{"formula": "Ir(111) slab with a p(2×2) array of O adatoms in threefold fcc positions (¼ monolayer)", "case": "I atom (in HISi; bonded to Si, and to Ir of the surface) of reacted SiH2I2 (split into HISi (on Ir and O), OH (with O from the slab, with no bond to the surface) and I (on Ir)), coverage = 0.98/nm2", "xc": "RPBE ΔSCF on r²SCAN+rVV10 geometries", "remark": "not checked against measurements; other products may be lower", "ΔBE(I 3d5/2) vs. I bonded to Si in SiH2I2(g) (adsorbate-free surface work function Φ added) [eV]": -1.67}